Computed values

## amorphous InGaZnO$_4$ (a-InGaZnO$_4$), O atom (bonded to 1 In, 1 Ga and 1 Zn; to 1 In, 1 Ga and 2 Zn without the defect; 1.64 Å from the defect) at interstitial H (charge +1; as a hydroxyl; nearest metals Zn at 2.3 Å, Zn at 2.4 Å, Zn at 2.5 Å, In at 2.5 Å and In at 2.7 Å)
LAK on r²SCAN geometries results
remark: such values missed their lab check; a learned potential made the glass
¹⁷O quadrupolar coupling constant C_Q: 2.24 MHz